First-principles data

crystal	space group	case	theory	remark	phonon mean free path at 50% cumulative thermal conductivity [nm]
rhombohedral indium gallium zinc oxide	R3m	P at the In position (PIn), single-mode RTA at T = 300 K, ordered approximant, net defect charge +2 e, 1×10²⁶ defects/m³, e-ph scattering omitted	r2SCAN + T-matrix and Boltzmann transport	this method missed its lab check on dopants that give free carriers; the defect's scattering is probably a little low; the real, disordered material conducts heat much less well	220